Formula & Space group & Method & Remark & Result \\
\hline
Mg₂Ge₂P₃Sb & C2, no. 5 & PBEsol+D3 & - & orientationally averaged effective hole mass (harmonic average) 0.206 m_0 \\
RbLi₂AsBr₆ & R3̄, no. 148 & optB88-vdW & - & orientationally averaged effective hole mass (harmonic average) 2.157 m_0; G_VRH 8.51 GPa; Young's modulus (Voigt–Reuss–Hill average) 21.94 GPa; C11 37.59 GPa; C12 12.94 GPa \\
Ca₃HfZr₂N₆ (calcium hafnium zirconium nitride) & C2/m, no. 12 & SOGGA & - & orientationally averaged effective hole mass (harmonic average) 0.387 m_0; highest Gamma-point phonon wavenumber of the calculated cell 609.8 cm-1; enthalpy of mixing ΔH_mix from the R3̄m end members CaHfN₂ and CaZrN₂ 0.983 meV atom⁻¹ \\
Na2PtBr6 & R-3 & rVV10 & doubtful & orientationally averaged effective hole mass (harmonic average) 3.437 m_0 \\